{"compound": "Si30C10O55H30 model of organosilicate glass (SiCOH) with a methyl-to-silicon ratio of 1:3", "system": "reaction Si-O + HF → Si-F + H-O of one molecule with one Si-O bond, at a typical Si–O–Si linkage of 132°, breaking bond 1.62 Å, target Si bonded to 4 O, leaving O to 2 Si", "method": "rev-vdW-DF2 on r2SCAN+rVV10 geometries", "remark": "not checked against measurements; the glass is a bond-switching model", "reactant complex energy with respect to the isolated molecule and the empty glass [eV]": -0.40}
{"compound": "organosilicate glass (SiCOH) with CH3/Si = 1 (Si22C22O33H66 model)", "system": "reaction Si-O + NH3 → Si-NH2 + H-O of one molecule with one Si-O bond, one bond selected for low TS and product energies, r = 1.65 Å, CN(attacked Si) = 3 O + 1 C, CN(leaving O) = 2 Si, angle at the leaving atom 128°", "method": "r2SCAN+rVV10", "remark": "not checked against measurements; the glass is a bond-switching model", "reactant complex energy with respect to the isolated molecule and the empty glass [eV]": -0.26}
{"compound": "a-Si:H with 10 at.% H (H12Si108 model)", "system": "reaction Si-H + H2O → Si-OH + H2 of one molecule with one Si-H bond, at one 1.5 Å bond picked as typical, with the attacked Si bonded to 2 H and 2 Si, and the leaving H to 1 Si", "method": "r2SCAN+rVV10", "remark": "not checked against measurements; a learned potential made the glass; some cells of the glass have a lower form", "reactant complex energy with respect to the isolated molecule and the empty glass [eV]": -0.01}
{"compound": "hydrogenated amorphous SiCN with 21 atomic percent hydrogen (simulated as Si46N32C26H28)", "system": "reaction Si-C + HF → Si-F + H-C of one molecule with one Si-C bond, one site selected for low TS energy, d(Si–C) = 2.03 Å, attacked Si with 2 N and 2 C neighbors, leaving C with 4 Si, ∠Si–C–Si = 112°, 121°, 131° from the attacked bond", "method": "r2SCAN+rVV10", "remark": "not checked against measurements; the glass is a bond-switching model; this glass's gap and easiest reactions may be those of defects", "reactant complex energy with respect to the isolated molecule and the empty glass [eV]": -0.14}